| Compound | Symmetry | experimental value | Theory | Remark | Result |
|---|---|---|---|---|---|
| Ga$_2$LiNaSi$_4$O$_{12}$ | C2 | - | HSE06 hybrid DFT | - | lattice contribution to the a-axis thermal conductivity at room temperature (HSE06 + BTE) 2.56 W/(m K); lattice thermal conductivity along the b axis at room temperature from the Boltzmann transport equation with HSE06 2.90 W/(m K); κ$_L$ along c at room temperature (HSE06, phonon BTE) 4.24 W/(m K); κ-weighted median phonon MFP (HSE06, BTE, 300 K) 14.8 nm; Tr(κ$_L$)/3 of the isotope-pure crystal at room temperature from the phonon Boltzmann equation with HSE06 3.30 W/(m K); proportion of heat-carrying phonon scattering due to 4-phonon interactions at room temperature (Peierls-Boltzmann equation, HSE06 hybrid functional) 15.5 % |
| Cu$_2$SrO$_2$ | I4$_1$/amd | - | HSE06 hybrid DFT | - | lattice contribution to the a-axis thermal conductivity at room temperature (HSE06 + BTE) 2.21 W/(m K); lattice thermal conductivity along the b axis at room temperature from the Boltzmann transport equation with HSE06 2.21 W/(m K); κ$_L$ along c at room temperature (HSE06, phonon BTE) 2.44 W/(m K); κ-weighted median phonon MFP (HSE06, BTE, 300 K) 10.1 nm; Tr(κ$_L$)/3 of the isotope-pure crystal at room temperature from the phonon Boltzmann equation with HSE06 2.30 W/(m K); proportion of heat-carrying phonon scattering due to 4-phonon interactions at room temperature (Peierls-Boltzmann equation, HSE06 hybrid functional) 20.7 % |
| Bi$_2$GeO$_5$ | Cmc2$_1$ | - | HSE06 hybrid DFT | - | lattice contribution to the a-axis thermal conductivity at room temperature (HSE06 + BTE) 1.05 W/(m K); lattice thermal conductivity along the b axis at room temperature from the Boltzmann transport equation with HSE06 1.23 W/(m K); κ$_L$ along c at room temperature (HSE06, phonon BTE) 1.69 W/(m K); κ-weighted median phonon MFP (HSE06, BTE, 300 K) 3.3 nm; Tr(κ$_L$)/3 of the isotope-pure crystal at room temperature from the phonon Boltzmann equation with HSE06 1.33 W/(m K); proportion of heat-carrying phonon scattering due to 4-phonon interactions at room temperature (Peierls-Boltzmann equation, HSE06 hybrid functional) 20.5 % |
| lutetium tellurate | P4$_2$/mnm | - | HSE06 hybrid DFT | - | lattice contribution to the a-axis thermal conductivity at room temperature (HSE06 + BTE) 14.87 W/(m K); lattice thermal conductivity along the b axis at room temperature from the Boltzmann transport equation with HSE06 14.87 W/(m K); κ$_L$ along c at room temperature (HSE06, phonon BTE) 13.89 W/(m K); κ-weighted median phonon MFP (HSE06, BTE, 300 K) 80.6 nm; Tr(κ$_L$)/3 of the isotope-pure crystal at room temperature from the phonon Boltzmann equation with HSE06 14.61 W/(m K); proportion of heat-carrying phonon scattering due to 4-phonon interactions at room temperature (Peierls-Boltzmann equation, HSE06 hybrid functional) 4.1 % |
| AuY$_2$Te | Cmcm | - | HSE06 hybrid DFT | without scattering by electrons; metallic, and in good metals electrons carry most of the heat; the lattice part leaves out scattering by electrons, so may be too high | lattice contribution to the a-axis thermal conductivity at room temperature (HSE06 + BTE) 4.53 W/(m K); lattice thermal conductivity along the b axis at room temperature from the Boltzmann transport equation with HSE06 1.79 W/(m K); κ$_L$ along c at room temperature (HSE06, phonon BTE) 5.82 W/(m K); Tr(κ$_L$)/3 of the isotope-pure crystal at room temperature from the phonon Boltzmann equation with HSE06 4.09 W/(m K); maximum directional lattice thermal conductivity κ$_{lat}$ at room temperature (BTE with HSE06 force constants) 5.82 W/(m K) |
| LiRbSe | P4/nmm | - | HSE06 hybrid DFT | - | lattice contribution to the a-axis thermal conductivity at room temperature (HSE06 + BTE) 2.14 W/(m K); lattice thermal conductivity along the b axis at room temperature from the Boltzmann transport equation with HSE06 2.14 W/(m K); κ$_L$ along c at room temperature (HSE06, phonon BTE) 1.11 W/(m K); κ-weighted median phonon MFP (HSE06, BTE, 300 K) 11.6 nm; Tr(κ$_L$)/3 of the isotope-pure crystal at room temperature from the phonon Boltzmann equation with HSE06 1.82 W/(m K); proportion of heat-carrying phonon scattering due to 4-phonon interactions at room temperature (Peierls-Boltzmann equation, HSE06 hybrid functional) 15.0 % |
| delafossite CuRhO2 | R-3m | - | HSE06 hybrid DFT | - | lattice contribution to the a-axis thermal conductivity at room temperature (HSE06 + BTE) 114.13 W/(m K); lattice thermal conductivity along the b axis at room temperature from the Boltzmann transport equation with HSE06 114.13 W/(m K); κ$_L$ along c at room temperature (HSE06, phonon BTE) 99.69 W/(m K); κ-weighted median phonon MFP (HSE06, BTE, 300 K) 143.7 nm; Tr(κ$_L$)/3 of the isotope-pure crystal at room temperature from the phonon Boltzmann equation with HSE06 113.51 W/(m K); proportion of heat-carrying phonon scattering due to 4-phonon interactions at room temperature (Peierls-Boltzmann equation, HSE06 hybrid functional) 14.1 % |
| CuPt-ordered InGaP2 | R3m | - | HSE06 hybrid DFT | - | lattice contribution to the a-axis thermal conductivity at room temperature (HSE06 + BTE) 50.86 W/(m K); lattice thermal conductivity along the b axis at room temperature from the Boltzmann transport equation with HSE06 50.86 W/(m K); κ$_L$ along c at room temperature (HSE06, phonon BTE) 47.66 W/(m K); κ-weighted median phonon MFP (HSE06, BTE, 300 K) 407.5 nm; Tr(κ$_L$)/3 of the isotope-pure crystal at room temperature from the phonon Boltzmann equation with HSE06 51.22 W/(m K); proportion of heat-carrying phonon scattering due to 4-phonon interactions at room temperature (Peierls-Boltzmann equation, HSE06 hybrid functional) 19.9 % |
| monoclinic hafnium oxide | - | thermal conductivity 1.67 W/(m K) (monoclinic, 311 K), thermal conductivity 1.14 W/(m K) (monoclinic) | HSE06 hybrid DFT | - | lattice contribution to the a-axis thermal conductivity at room temperature (HSE06 + BTE) 12.41 W/(m K); lattice thermal conductivity along the b axis at room temperature from the Boltzmann transport equation with HSE06 13.19 W/(m K); κ$_L$ along c at room temperature (HSE06, phonon BTE) 10.52 W/(m K); κ-weighted median phonon MFP (HSE06, BTE, 300 K) 38.4 nm; Tr(κ$_L$)/3 of the isotope-pure crystal at room temperature from the phonon Boltzmann equation with HSE06 12.18 W/(m K); proportion of heat-carrying phonon scattering due to 4-phonon interactions at room temperature (Peierls-Boltzmann equation, HSE06 hybrid functional) 3.6 % |
| CuPt-ordered AlGaAs$_2$ | - | Al0.5Ga0.5As (alloy, F-43m): thermal conductivity 11 W/(m K) (alloy) | HSE06 hybrid DFT | - | lattice contribution to the a-axis thermal conductivity at room temperature (HSE06 + BTE) 46.56 W/(m K); lattice thermal conductivity along the b axis at room temperature from the Boltzmann transport equation with HSE06 46.56 W/(m K); κ$_L$ along c at room temperature (HSE06, phonon BTE) 39.36 W/(m K); κ-weighted median phonon MFP (HSE06, BTE, 300 K) 209.5 nm; Tr(κ$_L$)/3 of the isotope-pure crystal at room temperature from the phonon Boltzmann equation with HSE06 44.99 W/(m K); proportion of heat-carrying phonon scattering due to 4-phonon interactions at room temperature (Peierls-Boltzmann equation, HSE06 hybrid functional) 9.8 % |
| Pt$_3$CoO$_6$ | Cmmm | - | HSE06 hybrid DFT | without scattering by spins | lattice contribution to the a-axis thermal conductivity at room temperature (HSE06 + BTE) 27.09 W/(m K); lattice thermal conductivity along the b axis at room temperature from the Boltzmann transport equation with HSE06 21.27 W/(m K); κ$_L$ along c at room temperature (HSE06, phonon BTE) 40.30 W/(m K); Tr(κ$_L$)/3 of the isotope-pure crystal at room temperature from the phonon Boltzmann equation with HSE06 29.84 W/(m K); maximum directional lattice thermal conductivity κ$_{lat}$ at room temperature (BTE with HSE06 force constants) 40.30 W/(m K) |
| Sm$_2$BaO$_4$ | Pnma | - | HSE06 hybrid DFT | - | lattice contribution to the a-axis thermal conductivity at room temperature (HSE06 + BTE) 2.57 W/(m K); lattice thermal conductivity along the b axis at room temperature from the Boltzmann transport equation with HSE06 5.75 W/(m K); κ$_L$ along c at room temperature (HSE06, phonon BTE) 2.28 W/(m K); κ-weighted median phonon MFP (HSE06, BTE, 300 K) 20.7 nm; Tr(κ$_L$)/3 of the isotope-pure crystal at room temperature from the phonon Boltzmann equation with HSE06 3.56 W/(m K); proportion of heat-carrying phonon scattering due to 4-phonon interactions at room temperature (Peierls-Boltzmann equation, HSE06 hybrid functional) 9.0 % |